{"compound": "LaCrF6", "space_group": "Fm-3m", "system": "(001) surface, 12.6 Å film", "method": "HSE12s", "valence band maximum below the vacuum level [eV]": 9.1}
{"compound": "ordered K0.5Na0.5C", "space_group": "Pnma", "system": "(010) slab, 5.4 Å slab", "method": "DFT (LDA)", "valence band maximum below the vacuum level [eV]": 4.4}